Simulation summary

compound; case; functional; closest O-Cu approach [Å]; oxygen solute charge by Bader partitioning [e]; extra boundary-normal displacement of the grains compared with the clean boundary (positive = expansion) [Å]
O at the interface of a Σ13 (431)[-111] symmetric tilt bicrystal of fcc Cu; on Cu sites, solute coverage 3.07 atoms/nm²; DFT-r2SCAN; 1.95; -1.09; -0.18